Si(100)-(2×1), with one H on each dimer atom, reaction Si2H6 → SiH2(SiH3)* + H* (opening one of the surface's Si-Si bonds), 1.18 nm² cell, gas at 10 Pa
functional: transition-state theory on r2SCAN+rVV10
remark: this method missed its lab check on sticking probabilities; with estimated vibrations
log10 of the net rate per site in s⁻¹ at 150 °C, ignoring competing reactions: -22.4
log10 of the net rate per site in s⁻¹ at 250 °C, ignoring competing reactions: -17.8
log10 of the net rate per site in s⁻¹ at 350 °C, ignoring competing reactions: -14.7
log10 of the net rate per site in s⁻¹ at 450 °C, ignoring competing reactions: -12.4

scandium- and phosphorus-doped TiO2 anatase (1 Sc and 1 P in place of titanium in 8 formula units), stress-free Cm phase, most stable arrangement tested, ideal anatase frame with a ≤ b
functional: DFT-LDA
remark: the same calculation in r2SCAN+rVV10 missed its lab check
soft-mode wavenumber along a: 254 1/cm
soft-mode frequency along the b axis: 301 1/cm
wavenumber of the soft transverse optical phonon polarised along c: 246 1/cm
a-axis soft-mode contribution normalized to the a-axis ionic dielectric constant: 0.25
Δε_soft/ε_ion along b: 0.22
proportion of the ionic dielectric response along c arising from the soft phonon: 0.13

a-In-Ga-Zn-O (In:Ga:Zn = 1:3:6) containing an H_i defect, mean over the 4 sites having 1 In and 1 Zn as neighbours
functional: HSE06 hybrid DFT
remark: a learned potential made the glass; probably too shallow; leaves out levels buried in the valence band
position of the filled H Kohn–Sham state relative to the CBM at charge -1: -2.25 eV

subsurface B (interstitial) at stepped Mo(321), 1.8 B atoms/nm², lowest-energy site 2.15–4.3 Å below the surface
functional: BEEF-vdW on rescaled rev-vdW-DF2 geometries
remark: the same calculation in rev-vdW-DF2 missed its lab check on pure metals
energy of absorption per B atom from BH3 gas with release of 3/2 H2 gas (negative if exothermic): 0.51 eV
energy referenced to boron adsorbed on the surface: 1.58 eV

gas-phase reaction RhCp(CO)(PEt3) → RhCp(PEt3) + CO
functional: PBE0-D3(BJ)
remark: not checked against measurements; a ground state's spin is unsure
reaction enthalpy for bond cleavage at 298 K: 261.1 kJ/mol
reaction entropy at 298 K and 1 bar: 153 J/(mol K)

breakdown of CCCCC already adsorbed on Al/Rh-terminated RhAl(110) into CCCC* and adsorbed C
functional: optB88-vdW//rev-vdW-DF2
remark: the same calculation in rev-vdW-DF2 missed its lab check
energy barrier for the surface reaction from the adsorbed initial state: 2.23 eV

a-InGaZnO4 (cooling rate 270 K/ps), In atom (with a share of the trapped electrons; neighbours O at 2.11, 2.18, 2.19, 2.44 and 2.58 Å; nearest metal Ga at 2.72 Å; 1.71 Å from the defect) at an O vacancy (charge 0; the missing O was bonded to 2 In and 1 Ga; nearest metals Ga at 1.6 Å, In at 1.7 Å, In at 2.5 Å, In at 3.5 Å and In at 3.5 Å)
functional: r2SCAN meta-GGA
remark: such values missed their lab check, which had only other elements; a learned potential made the glass
nuclear quadrupole interaction constant C_Q(¹¹⁵In): 155 MHz
quadrupole asymmetry parameter η: 0.37

pristine anatase TiO2(101), ordered monolayer of the carboxylic acid C5H10O2 (R-COOH → RCOO* + H*, R = butyl, H* on a surface anion)
functional: BEEF-vdW on rev-vdW-DF2 geometries
remark: not checked against measurements; a small difference, which magnifies errors; at one density or more, protons moved, so the layer isn't quite the equation's product
ΔE_rxn per additional molecule for a coverage change from 3.45 to 5.17 nm⁻² (exothermic if negative): -1.1 eV

IrH(CO)/Ir(111)
functional: rev-vdW-DF2
net charge of the adsorbed species by Bader analysis: -0.08 e
change in work function due to adsorption of one adsorbate per 1.03 nm²: -0.14 eV
ω_max of the adsorbate (harmonic): 1972 1/cm

bond scission of adsorbed CH3CH2CH2CH3 that gives CH3CH2CH2CH2* and H* on rhodium (211)
functional: r2SCAN+rVV10//rev-vdW-DF2
remark: the same calculation in rev-vdW-DF2 missed its lab check; the slab's lower magnetic state isn't used
energy barrier for the surface reaction from the adsorbed initial state: 0.46 eV
apparent activation barrier, referenced to the gas-phase reactant: -0.37 eV

gaseous SnF4(py), py: pyridine
functional: PBE0-D3(BJ)
Sn-F bond length (central atom to ligand): 1.907 Å
Sn-N bond length (central atom to ligand): 2.247 Å
intrinsic atomic orbital charge on the central Sn: 2.12 e
Bader charge of the central Sn atom: 2.71 e

aqueous cleavage of the Si-N bond of Si(NH2)2-NH in the ring Si(NH2)2NH(SiH2NH) (a cluster model of silicon nitride) by water, associative route in pure H₂O, 3 explicit waters in addition to the reactants
functional: ωB97M-V/C-PCM//B3LYP-D4
remark: this method missed its lab check; in ωB97M-V/SMD it lies below a neighboring minimum, so is no barrier from that side
ΔG(TS3, Si–N cleavage + H transfer) vs. separated reactants at 25 °C: -5.5 kJ/mol

excess hydrogen atom in a-Ti35Si22N43, in one cell, at the highest saddle of the easiest endless path, with nearby atoms Si 1.63, Si 1.82, N 2.33 Å away
functional: r2SCAN meta-GGA
remark: a learned potential made the glass; no mode is imaginary here, as the unstable one also moves the host
ν_min of the three H modes (host fixed): 555 1/cm
rigid-host ν_vib(H) for the middle of the three modes: 814 1/cm
hydrogen vibrational wavenumber in the fixed host (highest of three modes): 1305 1/cm

gaseous BO, name: boron monoxide
functional: PBE0-D3(BJ)//ωB97X-D3(BJ)
remark: this method's mean absolute error is over its lab check's limit
electron affinity E(optimized neutral) − E(optimized anion): 2.41 eV

amorphous gallium-zinc oxide (2:1 Ga:Zn), Ga atom (neighbours O at 1.84, 1.86, 1.94 and 2.13 Å; nearest metal Zn at 2.52 Å; 2.67 Å from the defect) at an O vacancy holding one H (charge 0; as H on metal; the missing O was bonded to 3 Ga; nearest metals Ga at 1.5 Å, Ga at 2.0 Å, Ga at 2.7 Å, Zn at 2.8 Å and Zn at 3.4 Å)
functional: LAK on r2SCAN geometries
remark: not checked against measurements; a learned potential made the glass; the isotropic part lacks core polarization; this form is never the stable one in HSE06
isotropic average Tr(A)/3 of the ⁶⁹Ga hyperfine tensor: 1054 MHz
smallest-magnitude ⁶⁹Ga A-tensor principal value: 1004 MHz
⁶⁹Ga hyperfine principal value (intermediate in magnitude): 1006 MHz
largest-magnitude principal component of the gallium-69 hyperfine interaction: 1151 MHz

H-precovered 4H-SiC(000-1) surface with bilayer steps, bare only where the reaction needs open sites, reaction H2(g) + Cl* → H* + HCl(g) (exchange with a surface group; the two bonds swap partners) at a surface Si atom at a step's edge, neighbouring Si site occupied by H, cell area 2.62 nm²
functional: ωB97M-V//r2SCAN+rVV10 with a CCSD(T) cluster correction
remark: not checked against measurements
activation barrier relative to the adsorbed state: 2.84 eV
TS energy vs. separated reactants: 2.79 eV
barrier for the back reaction of the adsorbed products: 2.05 eV

the reaction SiHCl3* → SiCl3* + H* on Co/Si-terminated CoSi2(110)
functional: rev-vdW-DF2
remark: this method missed its lab check; it probably has a faster way to split; no saddle was found on the path; the top lies below the separated reactants or products
Ea along the proposed path (from the adsorbed reactant): -0.06 eV
E_max(proposed path) − E(gas-phase reactant): -0.49 eV

bare SrO-terminated tetragonal SrTiO3(001), etch step *OH + *OH → *O + H2O(g) (H2O forming from OH and a neighbouring OH; once the site has reacted with 2 HCl), 1.21 nm² surface cell
functional: HSE06-D3(BJ)//r2SCAN+rVV10
remark: not checked against measurements; a higher saddle may lie on the way; the initial surface may have a lower form; the product is barely a minimum; the saddle covers only a later part of the step; the saddle covers only part of the step
ETS − E_products(ads): 0.02 eV

bare RuAl(110) following bromine adsorption, 1.0 × 10¹⁴ cm⁻² Br added, removal of one surface atom as Ru(g), 1.00 nm² surface cell
functional: r2SCAN+rVV10
remark: not checked against measurements; an upper bound; r2SCAN+rVV10's magnetism here may be an artefact
ΔE_rem (minimum over sites found, any ligands supplied by the surface): 7.24 eV

chlorine substituting for oxygen in amorphous Ga2O3, at the oxygen site whose three bonds to gallium measured 1.79, 1.86 and 1.98 Å before defect formation
functional: HISS
remark: a learned potential made the glass; not checked against measurements; one site in one model; the ion has left its site, so it's more like an interstitial near a neutral vacancy; includes a lasting rearrangement of the glass
(+/−) CTL below the CBM: 0.66 eV

α-cristobalite SiO2(101) surface with 4.9 single silanol groups per nm², C atom (in C3H9Al; bonded to 3 H and Al; C-Al 2.03 Å) of the adsorbed product of the step O-SiMe3* + Al2Me6 → O-Al2Me5* + SiMe4 (earlier: SiMe3(NMe2) binds at O-H and loses NMe2 as HNMe2), surface coverage 0.61 nm⁻²
functional: HSE06 ΔSCF on r2SCAN+rVV10 geometries
remark: its lab check passed, but had no case like this; the product may have lower forms
binding energy Eb of the carbon 1s level with respect to the vacuum level of the surface without adsorbates (calibrated to one measured line): 289.73 eV

monoclinic ZrO2, Re substitutional on Zr (ReZr)
functional: HSE06 hybrid DFT
Re–O nearest-neighbour bond length for charge 0: 1.96 Å
off-center displacement of Re (charge state 0): 0.25 Å
Re–O nearest-neighbour bond length for charge -1: 2.00 Å
off-center displacement of Re (charge state -1): 0.23 Å

bare bixbyite In2O3(111), Cl atom (bonded to 3 In of the surface) of reacted MoO2Cl2 (split into ClMoO2 (on In and O) and Cl (on In)), coverage 0.56 per nm²
functional: HSE06 ΔSCF on r2SCAN+rVV10 geometries
remark: not checked against measurements; other products may be lower
ΔBE(Cl 2p3/2) vs. Cl bonded to Mo in MoO2Cl2(g): -2.28 eV

bilayer of GaSe-type Ga2SSe (Se-Ga-Ga-S from the bottom) on H-MoTe2 in AbA BaaB stacking, stacking order: bottom → top, anions: uppercase, in-plane lattices: strained to match
functional: optB86b-vdW
remark: not checked against measurements
vacuum-aligned VBM (upper-side vacuum): -5.370 eV
CBM vs. vacuum (top surface): -4.379 eV

*C2H4 + *O → *CH2CH + *OH on W(110)
functional: harmonic transition-state theory on rev-vdW-DF2
remark: this method missed its lab check on barriers
log₁₀(k1/s⁻¹), forward step, per site with θ = 1 for each adsorbed reactant, T = 200 °C: -0.9
log₁₀(k1/s⁻¹), forward step, per site with θ = 1 for each adsorbed reactant, T = 300 °C: 1.6
log₁₀(k1/s⁻¹), forward step, per site with θ = 1 for each adsorbed reactant, T = 400 °C: 3.3
lg(k_rev/s⁻¹) at 300 °C, site-normalised, unit coverages: 6.9

Al2Cu (I4/mcm, tetragonal), freestanding 1.84 nm (110) film, 17-layer slab, Al-terminated on both sides, outermost Al–Al interlayer spacing 1.35 Å before relaxation, ordered N adlayer on the top surface at 4.9 atoms/nm²
functional: r2SCAN meta-GGA
remark: not checked against measurements
surface binding energy per adsorbed N atom with respect to ½ N2 (negative if favourable, not ZPE-corrected): -0.95 eV

SiCH3 dissociation into CH3 and Si on NiSi2(111)
functional: non-spin-polarized r2SCAN+rVV10//rev-vdW-DF2
remark: the same calculation in rev-vdW-DF2 missed its lab check; these minima needn't be the lowest
forward Eb with the local minimum just ahead of the TS on the path as initial state: 1.024 eV
reverse reaction barrier, Eb,rev, from the minimum reached by downhill relaxation from the TS to the product side: 0.866 eV

gas-phase reaction ZrCpCl3 → ZrCpCl2 + Cl
functional: PBE0-D3(BJ)
remark: not checked against measurements
reaction enthalpy for bond cleavage at 298 K: 455.6 kJ/mol
reaction entropy at 298 K and 1 bar: 158 J/(mol K)

AlCu3 (Pmmn, orthorhombic), Al_Cu–Cu_i defect pair, energetically most favorable such geometry found, axes chosen so that a < b
functional: PBEsol + dilute-defect thermodynamics
remark: not checked against measurements
effective formation energy at 300 °C in the stoichiometric crystal: 3.44 eV
effective formation energy at 300 °C with 0.2 at.% excess Al: 3.15 eV
effective formation energy at 300 °C with 0.2 at.% excess Cu: 3.72 eV

AuIn2 (Fm-3m)
functional: r2SCAN meta-GGA
remark: not checked against measurements
ρ₀ × λ, isotropic constant electron mean free path: 11.1 ×10⁻¹⁶ Ω m²

cubic Sc2O3 (Ia-3), N on O's site next to a vacancy of O, charge -1
functional: r2SCAN meta-GGA
remark: leaves out electrons in basins with no nucleus
O Bader charge (one atom, 4.0 Å from the defect center): -1.40 e
O Bader charge (one atom, 4.1 Å from the defect center): -1.38 e
O Bader charge (one atom, 4.2 Å from the defect center): -1.39 e

CH3N(CH2)CH2CH2N(CH3)CH3 ligand detachment from Ni(CH3N(CH2)CH2CH2N(CH3)CH3)Cl2* to give NiCl2* and CH3N(CH2)CH2CH2N(CH3)CH3* on the Al/Ni termination of NiAl(110)
functional: RPBE//rev-vdW-DF2
remark: the barrier may be far too high, as the path may not begin at the reactant's lowest pose
energy barrier for the surface reaction from the adsorbed initial state: 0.68 eV